r²SCAN+U gives GeVO₄ [#109] (remark: without scattering by spins) a lattice thermal conductivity along a at 300 K by the Boltzmann equation in r2SCAN+U of 17.19 W/(m K), a lattice thermal conductivity along b at 300 K by the Boltzmann equation in r2SCAN+U of 17.19 W/(m K), a lattice thermal conductivity along c at 300 K by the Boltzmann equation in r2SCAN+U of 22.06 W/(m K), a lattice thermal conductivity in its best direction at 300 K by the Boltzmann equation in r2SCAN+U of 22.06 W/(m K) and a mean lattice thermal conductivity with one isotope of each element at 300 K by the Boltzmann equation in r2SCAN+U of 19.06 W/(m K). r²SCAN+U predicts that KFePtO₄ [#2] (remark: without scattering by spins) has a lattice thermal conductivity along a at 300 K by the Boltzmann equation in r2SCAN+U of 10.25 W/(m K), a lattice thermal conductivity along b at 300 K by the Boltzmann equation in r2SCAN+U of 7.62 W/(m K), a lattice thermal conductivity along c at 300 K by the Boltzmann equation in r2SCAN+U of 2.82 W/(m K), a lattice thermal conductivity in its best direction at 300 K by the Boltzmann equation in r2SCAN+U of 10.28 W/(m K) and a mean lattice thermal conductivity with one isotope of each element at 300 K by the Boltzmann equation in r2SCAN+U of 6.78 W/(m K). r²SCAN+U predicts that MgNiO₂ [#141] (remark: without scattering by spins) has a lattice thermal conductivity along a at 300 K by the Boltzmann equation in r2SCAN+U of 37.98 W/(m K), a lattice thermal conductivity along b at 300 K by the Boltzmann equation in r2SCAN+U of 37.98 W/(m K), a lattice thermal conductivity along c at 300 K by the Boltzmann equation in r2SCAN+U of 35.71 W/(m K), a lattice thermal conductivity in its best direction at 300 K by the Boltzmann equation in r2SCAN+U of 37.98 W/(m K) and a mean lattice thermal conductivity with one isotope of each element at 300 K by the Boltzmann equation in r2SCAN+U of 38.28 W/(m K). r²SCAN+U gives NiMnO₃ [#161] (remark: without scattering by spins) a lattice thermal conductivity along a at 300 K by the Boltzmann equation in r2SCAN+U of 25.99 W/(m K), a lattice thermal conductivity along b at 300 K by the Boltzmann equation in r2SCAN+U of 25.99 W/(m K), a lattice thermal conductivity along c at 300 K by the Boltzmann equation in r2SCAN+U of 28.25 W/(m K), a lattice thermal conductivity in its best direction at 300 K by the Boltzmann equation in r2SCAN+U of 28.25 W/(m K) and a mean lattice thermal conductivity with one isotope of each element at 300 K by the Boltzmann equation in r2SCAN+U of 27.23 W/(m K).